First-principles data

| crystal | symmetry | functional | result |
|---|---|---|---|
| InAu₆Mg | I4/mmm | r2SCAN | unscreened plasma frequency 7.62 eV; rms band velocity at the Fermi level 11.2 ×10⁵ m/s; ρ_0λ product 9.87 ×10⁻¹⁶ Ω m²; smallest principal plasma frequency 6.85 eV; Drude plasma energy (maximum over directions) 7.97 eV; resistivity–mean free path product along the best axis 9.25 ×10⁻¹⁶ Ω m² |
| Cr₂LiK₃O₈ | P3̄m1 | HSE06 | calculated band gap 4.39 eV |